Calculated properties

* tetragonal YLa4Se5 in I4/mmm, tetragonal: GGA-PBEsol lowest optical phonon at the zone centre (negative if imaginary) 35.05 cm⁻¹
* tetragonal NiLaCa2Ba in P4/mmm, tetragonal, neutral nickel vacancy, calculated in a cell of 30 atoms: GGA-PBEsol density of states within about 0.4 eV of the Fermi level 1.054 states/eV per atom
* cubic Ni2ZrSc in Fm-3m, cubic, neutral scandium vacancy, supercell size: 32 atoms, reference: pure elements: r²SCAN (remark: doubtful) defect formation energy 2.28 eV
* trigonal Ga2Fe3Nb in P-3m1, trigonal: r²SCAN (remark: doubtful) lowest optical phonon at the zone centre (negative if imaginary) 32.44 cm⁻¹
* Pt4S2Se5Te in P3m1, neutral S vacancy (site 1 of 2), 36-atom cell: HSE06+D3(BJ) density of states within about 0.4 eV of the Fermi level 0.176 states/eV per atom
* rhombohedral ZnCuIrSr(11-20) surface in R3m, rhombohedral, thickness t = 6.4 Å: mBEEF theoretical band gap 0.00 eV
* Ru2B3 in P63/mmc: HISS density of states within about 0.4 eV of the Fermi level 0.136 states/eV per atom
* monoclinic Sn3Ir2(010) surface in C2/c, monoclinic, thickness t = 12.0 Å: GGA-PBEsol surface energy 1.14 J/m²